Computed values

compound & space group & case & theory & mean atomic volume [Å3/atom] \\
\hline
BeHgZn2S4 & I-42m & - & PBEsol & 19.0 \\
TiAg$_{2}$Ga & P6$_{3}$/mmc, No. 194 & - & HSE06 & 17.3 \\
Si$_{4}$GeSn$_{3}$ & Pmm2, No. 25 & at 0.5 GPa & LDA & 24.9 \\
CuGaTeS & Cc, No. 9 & - & HSE06 & 22.9 \\